Crystal	Space group	Case	Functional	Remark	⁹¹Zr anisotropic hyperfine coupling constant b (A∥ = a + 2b) [MHz]
monoclinic ZrO2	P21/c	C on O's site next to a vacancy of O, charge +1, spin 1/2, on the O site with 4 Zr at a mean 2.21 Å and the O site with 3 Zr at a mean 2.09 Å, about C1 symmetry, nucleus: Zr with 5 O at 2.05 to 2.18 Å and 1 C at 2.18 Å, 2.18 Å from the atom with the most spin	r²SCAN on HSE06 geometries	this charge is never the stable one; the isotropic part lacks core polarization; in a test radical the isotropic part was over 25% off the all-electron value	-4.70